Computed values

Formula  Space group  Method  Result
cubic LuNi₄Cd  F4̄3m  r²SCAN  average atomic basin volume of lutetium from Bader analysis 13.2 Å³; average atomic basin volume of nickel from Bader analysis 13.1 Å³; average atomic basin volume of cadmium from Bader analysis 16.6 Å³
orthorhombic Mg₆Ni₂Ag  Immm  r²SCAN  V/N 17.9 Å^3/atom